First-principles data

* TlGa3O6 (space group Cm, no. 8): a calculation of effective masses (r²SCAN on HSE06's structure, without spin-orbit coupling) average effective mass of holes 3.90 mₑ, electron density-of-states effective mass 0.22 mₑ, electron effective mass in the lightest direction 0.21 mₑ, heaviest principal electron mass 0.24 mₑ, vertical energy gap from the conduction band edge to the next band up 3.74 eV, DOS effective mass md* for holes 10.05 mₑ
* Na3O (space group P-3m1, no. 164): r²SCAN+rVV10 ratio of the second-largest to the largest principal plasma energy 1
* Mg3In (space group Fm-3m, no. 225): r²SCAN volume per atom 22.2 Å³/atom
* LiSbTeO6 (space group P312, no. 149): vdW-DF-cx density 5.27 g/cm^3, formation energy ΔEcp relative to the most competing phases -15 meV per atom
* Y2GeTe7 (space group Cmmm, no. 65): r²SCAN+D4 density 6.37 g/cm^3, formation energy ΔEcp relative to the most competing phases 51 meV per atom, density of states at the Fermi level 0.27 per eV per atom
* MgAgAl (space group Imma, no. 74): r²SCAN volume per atom 18.1 Å³/atom
* TaWAs4 (space group Cm, no. 8), wavelength: 633, thickness: 10: r²SCAN, for the best-conducting or the mean polarisation energy of the lowest-lying plasmon mode for the most conducting or the mean polarization 22.23 eV
* Ca3B2C4N4 (space group C2/m, no. 12): r²SCAN+rVV10 volume per atom 14.3 Å³/atom
* bismuth sodium titanate (NaBiTi2O6) (space group P21/m, no. 11): a learned potential, harmonic, on a structure that the potential relaxed and DFT didn't MLIP-predicted lowest ω_opt(Γ) (< 0 if imaginary) -165 cm⁻¹, maximum phonon frequency at Γ from a machine-learned interatomic potential (no NAC) 819 cm⁻¹, lowest phonon frequency at cell-doubling wavevectors from a machine-learning potential (negative if imaginary) -108 cm⁻¹, largest imaginary phonon frequency from a machine-learning potential (given as negative, 0 if none) -165 cm⁻¹, phonon ω_max (MLIP) 819 cm⁻¹
* Ac3In (space group Pm-3m, no. 221), wavelength: 532, thickness: 10: GGA-PBEsol lowest plasma energy ħω_p over all polarisations 4.26 eV, ratio of the second-largest to the largest principal plasma energy 1, reflectance at 532 nm 63 %, localized surface plasmon resonance quality factor −ε1/ε2 at 532 nm 0.48, CIELAB L* 86, CIELAB a* 5
* Sc2Zr3Sn3B (space group P63/mcm, no. 193): a learned potential, at 300 K with vibrations, on a structure that the potential relaxed and DFT didn't V(300 K) from an ML potential including phonons 20.16 Å³/atom
* PdPtHfS6 (space group P3m1, no. 156): optB86b-vdW density 6.34 g/cm^3, formation energy ΔEcp relative to the most competing phases 38 meV per atom
* Ba4Ti3O10 (space group Fmm2): r²SCAN volume per atom 14.0 Å³/atom
* Lu2CBr2 (space group R-3m): DD-r²SCANH with spin-orbit coupling calculated band gap 1.87 eV
* Pb2SeBr2 (space group P-3m1), carriers: electrons: PBEsol, with HSE06's band energies electron mobility along the highest-mobility axis (full matrix elements) 79 cm² V⁻¹ s⁻¹, ab-plane electron mobility μe for tetragonal, trigonal or hexagonal symmetry 79 cm² V⁻¹ s⁻¹, μe ∥ c in a uniaxial crystal 20 cm² V⁻¹ s⁻¹, weighted electron mobility μ(m*_DOS/me)^(3/2) 16 cm² V⁻¹ s⁻¹, electron momentum relaxation time 10 fs, thermopower magnitude at an electron density of 10¹⁸ cm⁻³ from the same model 370 μV K⁻¹
* Ba5O4(O2) (space group Cm, no. 8): GGA-PBEsol (remark: without LO-TO splitting) maximum zone-center phonon frequency (no LO-TO splitting) 921 cm⁻¹
* ThAsPo2 (space group Cmcm), compare: mixture: BEEF-vdW BEEF-vdW formation energy -0.686 eV per atom, formation energy uncertainty from the BEEF-vdW ensemble 0.119 eV per atom, spread in the energy relative to the mixture of competing phases 47 meV per atom, fraction of the ensemble in which it is lower in energy than the mixture of competing phases 5 %
* Sc7Ru6N2 (space group I4/mmm, no. 139): r²SCAN+rVV10 (remark: the magnetic order is undecided) maximum local magnetic moment 0.42 Bohr magnetons, saturation magnetization 0.00 T, magnitude of the spin polarisation of the Fermi-level density of states 0.0 %, magnetic energy difference ΔE = E_other − EFM (lowest-energy other order) -1 meV per magnetic atom
* YCoB4 (space group Pbam): r²SCAN density 5.56 g/cm^3, formation energy ΔEcp relative to the most competing phases -16 meV per atom, E_coh per atom 6.18 eV per atom, density of states at the Fermi level 0.06 per eV per atom
* KCuTiTe3 (space group Cmcm, no. 63): r²SCAN+rVV10 maximum local magnetic moment 0.21 Bohr magnetons, saturation magnetization 0.00 T, magnitude of the spin polarisation of the Fermi-level density of states 0.0 %, magnetic energy difference ΔE = E_other − EFM (lowest-energy other order) -4 meV per magnetic atom
* Rb7Au5O2 (space group Immm): HSE calculated band gap 1.61 eV
* LiOsB (space group P4/nmm, no. 129): r²SCAN+rVV10 volume per atom 13.0 Å³/atom
* K2SnSe3 (space group Cmce, no. 64): r²SCAN+rVV10 density 4.09 g/cm^3, formation energy ΔEcp relative to the most competing phases -9 meV per atom [expt.: K2SnSe3 (triclinic, P-1): density = 3.53 g/cm³ (single crystal, calculated from X-ray cell)]
* Cs2Sr2(CO3)3 (space group I213, no. 199): r²SCAN volume per atom 15.9 Å³/atom